DFT results

formula  case  theory  isotropic ¹³C hyperfine coupling a [MHz]  axial ¹³C hyperfine coupling b (A∥ = a + 2b) [MHz]  net spin on the atom (in its Voronoi cell) [electrons]  net p spin on the atom (in its PAW sphere) [electrons]
4H-SiC  vacancy on the C sublattice paired with Al at the Si position, 4H polytype, charge -2, spin 1/2, on the hexagonal site of Si and the quasi-cubic site of C, about Cs symmetry, nucleus: C with 4 Si at 1.89 to 1.90 Å, 4.82 Å from the atom with the most spin, mean of 2 alike  HSE06 hybrid DFT  2.77  0.29  0.003  0.002